Computed values

WMnMoAl (F-43m); LDA; total magnetic moment per atom 0.4 μB per atom
CdPb5S2Se4 (P1); HISS+SOC (remark: doubtful); hole eff. mass (directional harmonic avg.) 0.267 m_0
triclinic SnTiNb2S8 (P-1), [001] axis strained uniaxially by +1.5%; HSE06+D3(BJ); volume per atom 20 Å^3/atom
tetragonal GaInRbCsO4 (I-4), at 9 GPa; PBEsol; frequency of the lowest Γ-point optical mode (negative values denote imaginary frequencies) 88.19 cm-1; mean electronic dielectric constant ε∞ 3.842; directionally averaged long-wavelength refractive index 1.960
orthorhombic HgCdMg2S2Se2 (Pmm2); PBEsol; shear modulus (VRH average) 15.72 GPa; VRH-averaged elastic modulus E 42.96 GPa; maximum phonon frequency at Γ (simulation cell) 336.0 cm-1; mixing energy relative to Cd3HgS2Se2 and Mg3HgS2Se2 in the Pmm2 structure 0.528 meV per atom; Poisson's ratio (Hill) 0.366; vL (polycrystal) 3.957 km/s
orthorhombic In5NP3As (Imm2), [100] axis strained uniaxially by -2%; r2SCAN+D3(BJ); volume per atom 23 Å^3/atom
Sc2TeSe (P-6m2), +3% uniaxial strain along [0001]; r2SCAN; volume per atom 23 Å^3/atom
orthorhombic Sn2Ru3Si (Cmmm); optB88-vdW; calculated VBM–CBM gap 0.0 eV
La2PdCuGe2 (P-6m2); PBEsol; volume per atom 22 Å^3/atom
rhombohedral BiMg2SbO6 (R-3); HSE06; calculated VBM–CBM gap 3.9 eV
YCu4Zn2 (I4/mmm), +2.25% biaxial strain in the (001) plane; r2SCAN; frequency of the lowest Γ-point optical mode (negative values denote imaginary frequencies) 91.93 cm-1
trigonal InCdCrF6 (P312); PBEsol+SOC; largest on-site spin moment 2.802 μB; largest single-atom μ_orb (magnitude) 0.038 μB
orthorhombic B3N2P (Imm2), (100) plane strained biaxially by +3.6%, remaining dimensions unchanged; MACE-MPA-0 (machine-learned potential); energy difference ΔE with respect to the unstrained lattice 42.86 meV per atom; direction-averaged in-plane stress σip (positive for tension) 23.34 GPa
tetragonal NiCo2W (I4/mmm); SCAN (remark: doubtful: it includes the strain energy of another functional's geometry); formation energy from the elements 0.1 eV/atom
Ir2TiAl4 (R-3m); r2SCAN; formation energy from the elements -0.9 eV/atom
rhombohedral Mg4S3Te (R3m); PET-OMAD-S (machine-learned potential); shear modulus (VRH average) 15.56 GPa; VRH-averaged elastic modulus E 42.06 GPa; second-order elastic constant C11 72.34 GPa; second-order elastic constant C12 37.48 GPa; second-order elastic constant C13 31.16 GPa; second-order elastic constant C33 80.98 GPa